Simulation summary

We ran rVV10 on MnGeO4 (C2/m) (remark: without LO-TO splitting) and found that its highest phonon wavenumber at q = 0 (without LO–TO splitting) is 598 cm⁻¹. When Zn2PbTe4 (I-42m) is calculated with PET-OMAD-S (machine-learned potential) (remark: without LO-TO splitting), the highest phonon wavenumber at q = 0 (without LO–TO splitting) is 179 cm⁻¹. We ran PET-OMat-S+D3(BJ) (machine-learned potential) on Bi2SbTe3 (P-3m1) (remark: without LO-TO splitting) and found that its highest phonon wavenumber at q = 0 (without LO–TO splitting) is 160 cm⁻¹. We ran PET-OMat-S (machine-learned potential) on CoRu2Fe (P4/mmm) (remark: without LO-TO splitting) and found that its highest phonon wavenumber at q = 0 (without LO–TO splitting) is 263 cm⁻¹.